gaseous bis(1-dimethylamino-2-methyl-2-propoxo)germanium (Ge(dmamp)2), O atom (bonded to C and Ge; O-C 1.41 Å, O-Ge 1.85 Å), isolated, in vacuum | RPBE ΔSCF on r2SCAN+rVV10 geometries | core-level O 1s binding energy (from the vacuum level, calibrated to one measured line): 535.44 eV | core-level O 1s binding-energy shift (relative to O bonded to 2 H in gaseous H2O): -4.46 eV
isolated system of one neutral nickel atom and one neutral antimony atom, most stable electronic state found within the spin-unrestricted approach | scalar-relativistic LDA (remark: unlike r2SCAN's) | net number of unpaired spins (2.2 Å apart): 1
initially clean (100) surface of TiN after 5.6 N per nm² have each been replaced by 3 F, reaction N(surface) + 3/2 F2(g) → 3 F(surface) + 1/2 N2(g), periodic surface cell, 0.71 nm² in area | r2SCAN+rVV10 (remark: not checked against measurements; a rebuilt layer, which a real surface needn't reach) | mean reaction energy (from zero up to this coverage): -11.27 eV
Zn and Zr co-doped wurtzite AlN (8.33% and 8.33% of cation sites, respectively), σ = 0, single SQS configuration, Al₄₀Zn₄Zr₄N₄₈ | r2SCAN+rVV10 | mean Born effective charge of N (perpendicular to c): -2.62 e | mean Born effective charge of N (along c): -2.81 e
α-cristobalite SiO₂(101) with 4.9 single Si-OH groups per nm², reaction O-HfCl2(OH)* + H2O → O-HfCl(OH)2* + HCl (co-reactant's ligand exchange; following O-H* + HfCl4 → O-HfCl3* + HCl and then O-HfCl3* + H2O → O-HfCl2(OH)* + HCl; the grafted Hf is bonded to one O and one OH of the surface), slab model with a 1.63 nm² lateral cell | transition-state theory on HSE06-D3(BJ)//r2SCAN+rVV10 (remark: r2SCAN+rVV10 missed its lab check on barriers; the products lie above the transition state) | log10 of the rate of crossing the barrier in s⁻¹ (from the gas at 1 Torr, per free site, 100 °C): 0.9 | log10 of the rate of crossing the barrier in s⁻¹ (from the gas at 1 Torr, per free site, 200 °C): 1.3 | log10 of the rate of crossing the barrier in s⁻¹ (from the gas at 1 Torr, per free site, 300 °C): 1.5 | log10 of the rate of crossing the barrier in s⁻¹ (from the gas at 1 Torr, per free site, 400 °C): 1.8 | log10 of the rate constant of crossing the barrier in s⁻¹ (from the adsorbed state, 100 °C): 1.3 | log10 of the rate constant of crossing the barrier in s⁻¹ (from the adsorbed state, 200 °C): 4.0
amorphous In-Ga oxide (In:Ga = 1:1), In atom (bonded to 5 O; 3.75 Å from the defect) at an O vacancy holding one H (charge +1; as H on metal; the missing O was bonded to 2 In and 2 Ga; nearest metals In at 2.2 Å, Ga at 2.4 Å, Ga at 2.4 Å, In at 2.8 Å and Ga at 3.4 Å) | DFT (r2SCAN) (remark: such values missed their lab check, which had only other elements; a learned potential made the glass; the sign means little, as η is near 1) | quadrupole coupling C_Q of ¹¹⁵In: -272 MHz | field-gradient asymmetry η: 0.90
a 5-layer stack of MoS2 in AbA BcB CbC BaB AcA stacking, sites lettered from the bottom, anions in capitals | r2SCAN+rVV10 (remark: not checked against measurements) | mean electrostatic potential at layer 5's atoms minus layer 4's (from the bottom): -62.8 mV | electron transfer upward from layer 4 to layer 5: 1.79 ×10¹² cm⁻²
gaseous P(OH), name: hydroxophosphorus | ωB97M-V without VV10//ωB97X-D3(BJ) (remark: not checked against measurements) | mean static electronic polarizability: 4.83 Å³
clean Cu(111), Cl atom (bonded to Mo, and to Cu of the surface; one of 2 alike) of intact adsorbed MoOCl4, surface concentration Γ = 1.14 nm⁻² | PBEsol ΔSCF on r2SCAN+rVV10 geometries (remark: its lab check passed, but had no case like this; at best metastable, as a reacted form is lower) | core-level Cl 2p3/2 binding energy (from the Fermi level, calibrated to one measured line): 198.62 eV
CuAl (C2/m), cell with β = 125° | RPBE + defect scattering theory (remark: not checked against measurements) | residual resistivity per at.% of excess Cu (dilute limit, with Cu on Al's site as the compensating defect, at the 2d Al site): 2.62 μΩ cm
CH₃O adlayer on Si-terminated Mo₅Si₃(110), slab area 1.01 × 10⁻¹⁴ cm² per cell | optB88-vdW//rev-vdW-DF2 (remark: not checked against measurements) | mean formation energy per adsorbate (1.0 per nm², against CH4(g), H2O(g) and H2(g)): -0.21 eV | mean formation energy per adsorbate (2.0 per nm², against CH4(g), H2O(g) and H2(g)): -0.19 eV | mean formation energy per adsorbate (3.0 per nm², against CH4(g), H2O(g) and H2(g)): -0.16 eV | mean formation energy per adsorbate (6.0 per nm², against CH4(g), H2O(g) and H2(g)): -0.02 eV | mean formation energy per adsorbate (8.0 per nm², against CH4(g), H2O(g) and H2(g)): 0.08 eV | mean formation energy per adsorbate (9.0 per nm², against CH4(g), H2O(g) and H2(g)): 0.17 eV
baddeleyite (zirconia), defect pair of an O vacancy defect and N replacing O, charge 0, spin 1/2, on the O site with 4 Zr at a mean 2.21 Å and the O site with 3 Zr at a mean 2.09 Å, about C1 symmetry, nucleus: Zr with 5 O at 2.09 to 2.18 Å and 1 N at 2.12 Å, 4.14 Å from the atom with the most spin | PBEsol on HSE06 geometries (remark: not checked against measurements) | quadrupole coupling eQVzz/h of ⁹¹Zr: -61.8 MHz
hydroxyl-covered (0001) face of alpha-Al₂O₃ bearing 15.3 bridged OH groups per square nanometre, C atom (in C4H12NSi; bonded to 3 H and C; one of 2 alike) of the adsorbed product of the step O-H* + SiH2(NEt2)2 → O-SiH2(NEt2)* + HNEt2, surface concentration Γ = 0.73 nm⁻² | PBEsol ΔSCF on r2SCAN+rVV10 geometries (remark: its lab check passed, but had no case like this; the product may have lower forms) | core-level C 1s binding energy (from the vacuum level of the adsorbate-free surface, calibrated to one measured line): 289.37 eV
2H-stacked WS₂ (P63/mmc) in which niobium substitutes for 4.17% of the tungsten atoms (impurity density 7.7×10²⁰ cm⁻³), ordered uncharged dopants in a bulk layered crystal, r2SCAN+rVV10-optimized lattice of the undoped material, spin-orbit effects ignored | r2SCAN on r2SCAN+rVV10 geometries (remark: not checked against measurements) | shift of the valence band edge on doping (aligned at the host's cores): 0.080 eV | spectral weight kept by the valence band edge: 97 % | share of the valence band edge on Nb: 3.7 % | shift of the conduction band edge on doping (aligned at the host's cores): 0.034 eV | spectral weight kept by the conduction band edge: 97 % | share of the conduction band edge on Nb: 0.9 %
cuprite (cuprous oxide), Ca replacing Cu | DD-RSH-CAM | distance from the Ca atom to its nearest neighbour, O (charge +1): 2.18 Å | displacement of the Ca atom from the lattice site (charge +1): 1.05 Å | distance from the Ca atom to its nearest neighbour, O (charge 0): 2.18 Å | displacement of the Ca atom from the lattice site (charge 0): 1.02 Å
amorphous In-Ga-Zn oxide (In:Ga:Zn = 2:1:2), O atom (bonded to 1 In and 3 Zn; 3.51 Å from the defect) at interstitial H (charge +1; as a hydroxyl; nearest metals Zn at 2.5 Å, Zn at 2.5 Å, Zn at 2.5 Å, In at 2.6 Å and In at 2.7 Å) | DFT (r2SCAN) (remark: such values missed their lab check; a learned potential made the glass; the structure isn't a minimum in HSE06; the sign means little, as η is near 1) | quadrupole coupling C_Q of ¹⁷O: 1.38 MHz | field-gradient asymmetry η: 0.92
molybdenum disilicide, surface step with line direction [11̄1] on the (110) plane, C11b structure, unreconstructed, one layer high, from the vicinal (4 3 -1) surface with terraces 13.7 Å wide, lowest-energy edge termination in PBEsol at midway chemical potentials, whose least coordinated atom is Si with 5 neighbours, stoichiometric | LDA on rescaled PBEsol geometries (remark: such dipoles came out smaller than the few measured ones) | step dipole moment per period (positive if it lowers the work function): -0.128 D
Na atom inserted into amorphous Ru₅₀Ta₅₀, initial guess: largest voids, structure relaxed, mean across sites | DFT (r2SCAN) (remark: a learned potential made the glass) | Bader charge of Na (at the easiest hop's saddle): 0.71 e | Bader volume of Na (at the easiest hop's saddle): 6.9 Å³ | magnetic moment of Na (at the easiest hop's saddle): 0.0 μB | distance from Na to its nearest atom (at the easiest hop's saddle): 2.48 Å
GeSi (F4̄3m, #216), silicon recoil atom, single 15.7 eV recoil event, 4 Ge nearest neighbours, 144-atom supercell at 0 K, initial velocity ~3° from [111] and 3° from the vector to one of those neighbours, aimed to miss the Ge atom 2.4 Å ahead by 0.1 Å | r2SCAN molecular dynamics | distance of the struck atom from its site (at 412.87 fs): 2.62 Å | distance of the struck atom from its site (at 621.26 fs): 0.29 Å | distance of the struck atom from its site (at 929.3 fs): 1.57 Å
CH₃* → CH₂* + H* on the Sc/Si-terminated ScSi(010) surface (lattice constants c < a < b) | RPBE//rev-vdW-DF2 (remark: not checked against measurements; the program warned about an electronic state) | reaction energy (each species adsorbed separately): 0.77 eV
IrCl₃(ad) + SiI₃(ad) → IrCl₂(ad) + SiClI₃(ad) on IrSi(011) (Si termination, b < a < c) | rev-vdW-DF2 (remark: this method missed its lab check; a bond is so stretched that an adsorbate may be little more than its pieces; a lower path, on which other bonds change too, may exist; the barrier may be far too high, as the path may not begin at the reactant's lowest pose; further bonds break past the saddle) | activation barrier from the separately adsorbed reactants: 1.15 eV
clean Mo(110), reaction BuCN → C5H8N* + H* (by C-H scission; BuCN = pentanenitrile), 1.12 nm² of surface per supercell | RPBE//r2SCAN+rVV10 (remark: not checked against measurements) | reaction energy (from the separated reactants to the adsorbed products, with the surface annealed): -1.57 eV
wurtzite-structure Al₀.₇₅Sc₀.₂₅N with 12.5% of its cation sites occupied by In, σ = 0, single SQS configuration, Al₃₀Sc₁₂In₆N₄₈ | DFT (PBEsol) (remark: not checked against measurements) | lattice constant a: 3.270 Å | lattice constant c: 5.110 Å
InAs (F-43m) with Ge on 3.7% of the As sites (6.6×10²⁰ cm⁻³), periodic array of neutral dopants, at the undoped r2SCAN+rVV10 lattice, no spin-orbit coupling | LAK on r2SCAN geometries (remark: not checked against measurements) | band velocity relative to the undoped band's (corrected for the array's band folding, at the Fermi surface): 0.99 | spectral weight kept by the unfolded band (at the Fermi surface): 81 % | share of the band on Ge (at the Fermi surface): 11 % | share of the band on the replaced atom before doping (at the Fermi surface): 2.7 %
3C-silicon carbide (F4̄3m, #216), K replacing Si, defect charge +1, spin magnetic moment 2 μB | DFT (PBEsol) | distance from K to C (the nearest C): 2.30 Å | stretching force constant between K and C (the nearest C): 6.0 eV/Å² | distance from K to C (the 2nd to 4th nearest C): 2.34 Å | stretching force constant between K and C (the 2nd to 4th nearest C): 5.7 eV/Å²
heavily Al-doped In₂O₃ (Ia-3) with 3.12% substitution on the In sublattice (9.5×10²⁰ cm⁻³), neutral dopant in a periodic supercell, site coordinated by 6 O, undoped r2SCAN lattice parameters, site symmetry -3, without SOC | TASK on r2SCAN geometries (remark: the same calculation in HSE06 missed its lab check; another form is close in energy, and other methods may prefer it) | calculated change in the band gap on doping (between the host-like band edges): -0.005 eV
OH* on Si-terminated PtSi(011) (axis setting b < a < c), slab area 1.58 × 10⁻¹⁴ cm² per cell | optB88-vdW//rev-vdW-DF2 (remark: not checked against measurements; the surface itself rearranges; at best metastable in rev-vdW-DF2; may be far too high, as forms that rebuild the surface were set aside) | mean formation energy per adsorbate (12.7 per nm², against H2O(g) and H2(g)): -0.93 eV
reaction of [Ta(C₂O₄)(OH)₃(H₂O)] with C₂H₂O₄ in water to give [TaO(C₂HO₄)(C₂O₄)(H₂O)₂] and H₂O, ligand, in any protonation state: oxalate | ωB97M-V/SMD//B3LYP-D4 with 12 explicit outer waters plus a DLPNO-CCSD(T) correction found without them (remark: not checked against measurements, and ωB97M-V/SMD's mean absolute error on binding constants is 1.8 log units) | log10 of the equilibrium constant at 25 °C: 8.4
CuPt₇ (Fm3̄m, #225), r2SCAN lattice parameters and atomic positions | r2SCAN + Boltzmann transport with a constant mean free path (remark: not checked against measurements) | transverse orbital magnetoresistance Δρ/ρ (averaged over three axes, with field times mean free path at 100 T nm): 4.5 % | transverse orbital magnetoresistance Δρ/ρ (averaged over three axes, with field times mean free path at 1000 T nm): 66 % | longitudinal orbital magnetoresistance Δρ/ρ (averaged over three axes, with field times mean free path at 100 T nm): 3.1 % | longitudinal orbital magnetoresistance Δρ/ρ (averaged over three axes, with field times mean free path at 1000 T nm): 43 %
amorphous In-Ga-Zn oxide (In:Ga:Zn = 1:3:6), O atom (bonded to 1 In and 2 Zn; 2.55 Å from the defect) at interstitial H (charge -1; as H on metal; nearest metals Zn at 1.6 Å, Zn at 1.6 Å, In at 2.7 Å, Zn at 3.1 Å and Zn at 3.2 Å) | LAK on r2SCAN geometries (remark: such values missed their lab check; a learned potential made the glass; usually not the lowest form at this charge; includes a lasting rearrangement of the glass) | quadrupole coupling C_Q of ¹⁷O: 3.69 MHz
amorphous In₂O₃ (a-In₂O₃), In atom (bonded to 5 O; 2.86 Å from the defect) at an O vacancy (charge +2; the missing O was bonded to 4 In; nearest metals In at 2.1 Å, In at 2.2 Å, In at 2.9 Å, In at 3.0 Å and In at 3.9 Å) | LAK on r2SCAN geometries (remark: such values missed their lab check, which had only other elements; a learned potential made the glass) | quadrupole coupling C_Q of ¹¹⁵In: 295 MHz
one cadmium atom on an unsupported, defect-free monolayer of InSe | r2SCAN+rVV10 (remark: this method missed its lab check) | binding energy (at its deepest site, against the free atom, positive if bound): 0.19 eV | energy relative to the free atom (at the transition state for passing through): 1.43 eV | energy relative to bulk Cd (at its deepest site): 1.13 eV | energy relative to bulk Cd (at the transition state for passing through): 2.76 eV